Computed values

When CrLiS2 (#164) is calculated with HSEsol (remark: not the ground state), the calculated band gap is 2.32 eV.
When vacancy-ordered double perovskite Rb2HfCl6 (Fm-3m) is calculated with HSE06@PBE, the calculated band gap is 5.73 eV.
When Cd2SSe (P-4m2) is calculated with r2SCAN, the calculated band gap is 1.22 eV.
We ran HSE06 on ordered ZnS0.6Se0.2Te0.2 (#44) (-0.5% biaxial strain in the (001) plane) and found that its calculated band gap is 2.08 eV.
When SnHfLaNaO6 (#82) (+1.6% uniaxial strain along [110], other dimensions held) is calculated with PBE0@PBE, the calculated band gap is 6.74 eV.
We ran GW (G₀W₀@PBEsol) on InKS2 (#166) and found that its calculated band gap is 3.01 eV.
When LaLiO2 (P3m1) is calculated with LDA (VWN), the calculated band gap is 1.86 eV.
When ordered AlP0.5As0.5 (#6) (-0.8% uniaxial strain along [010]) is calculated with HSE06@PBE, the calculated band gap is 1.93 eV.
We ran HSE06@PBE on zinc-blende BeS (F-43m) (+1.5% uniaxial strain along [001]) and found that its calculated band gap is 4.03 eV. Experiment gives unstrained BeS (F-43m) a band gap of 5.5 eV.
When ordered Cd0.25Mg0.5Zn0.25S0.75Se0.25 (#8) (-2.4% biaxial strain in the (001) plane) is calculated with PBE0@PBE, the calculated band gap is 3.78 eV.
When Cu2MgO4 (#88) is calculated with PBE (remark: doubtful), the calculated band gap is 0.65 eV.
We ran PBE+D3(BJ) on Ga3AsSb2 (#44) (+2.4% biaxial strain in the (001) plane, other dimensions held) and found that its calculated band gap is 0.00 eV.
We ran r2SCAN on Ti2N2O (Cmc21) and found that its calculated band gap is 2.54 eV.
When Pb5Ge3O8 (#8) (-3% biaxial strain in the (010) plane, other dimensions held) is calculated with HSE06@PBE, the calculated band gap is 1.68 eV.
When BiLiGe2O6 (#123) is calculated with r2SCAN, the calculated band gap is 1.68 eV.
When ferroelectric lithium niobate (#161) (-1.2% uniaxial strain along [0001]) is calculated with HSE06@PBE, the calculated band gap is 5.45 eV. When unstrained LiNbO3 (R3c) is measured, the optical gap is 3.8 eV (optical absorption).
We ran PBE+D3(BJ) on SnPbP2 (#160) and found that its calculated band gap is 0.46 eV.
We ran WC on TiBi2MgO6 (#148) (-1.5% biaxial strain in the (0001) plane) and found that its calculated band gap is 2.44 eV.
We ran LDA on CdVLu (#107) (remark: not the ground state) and found that its calculated band gap is 0.00 eV.
When a sheet of ZrS2 (on the lattice of ZrSe2) is calculated with LDA, the calculated band gap is 0.79 eV.
When PbBrI (#156) (+1.6% biaxial strain in the (0001) plane) is calculated with PBEsol, the calculated band gap is 2.21 eV.
We ran PBE+D3 on LiAgSiSe3 (Cc) (at 6 GPa) and found that its calculated band gap is 0.42 eV.
When cubic CsPbBr3 (Pm-3m) is calculated with GW (G₀W₀@LDA), the calculated band gap is 2.48 eV.
We ran PBE on ordered Ba0.5Sr0.5HfO3 (#123) (+3% biaxial strain in the (110) plane) and found that its calculated band gap is 3.34 eV.